DFT results

Crystal, Case, Functional, Remark, Result
Si/Ti-terminated Ti5Si3(0001) with one Ti atom 5.1 Å below the surface replaced by As, As displaced from the lattice site after relaxation, BEEF-vdW on rescaled rev-vdW-DF2 geometries, the same calculation in rev-vdW-DF2 missed its lab check on pure metals, "energy change on replacing one titanium atom with arsenic drawn from gaseous AsH3 less 3/2 H2, the removed atom going to solid titanium 1.27 eV"
Rh substituting for one Ni atom 5.2 Å beneath the (100) surface of ferromagnetic Ni, -, BEEF-vdW on rescaled rev-vdW-DF2 geometries, the same calculation in rev-vdW-DF2 missed its lab check on pure metals, substitution energy of Rh for Ni relative to solid Rh and ferromagnetic bulk Ni 0.11 eV